Calculations on S on O's site next to Sn on Hf's site in monoclinic HfO2 (P21/c) (charge -1, spin 1/2, on the O site with 3 Hf at a mean 2.08 Å, about C1 symmetry, nucleus: Hf with 7 O at 2.06 to 2.20 Å, 3.88 Å from the atom with the most spin) with r²SCAN on HSE06 geometries (remark: this charge is never the stable one) yield a net spin on the atom (in its Voronoi cell) of 0.010 electrons.